{"compound": "MgZnO2 (Pmc21) with Ce on 3.12% of the Zn sites (6.6×10²⁰ cm⁻³)", "system": "ordered alloy, periodic array of neutral dopants, at the undoped r2SCAN lattice, no spin-orbit coupling", "method": "r2SCAN meta-GGA", "remark": "not checked against measurements; its carriers are neither clearly free nor bound", "mean energy of the majority-spin Ce d level in the conduction band relative to the VBM [eV]": 6.04, "bottom of the majority-spin Ce d level in the conduction band, above the valence band edge [eV]": 5.95, "upper edge of the majority-spin Ce d band in the conduction band, above the VBM [eV]": 6.16, "filling of the majority-spin Ce d level in the conduction band [%]": 0.0, "share on Ce of the majority-spin Ce d level in the conduction band [%]": 45}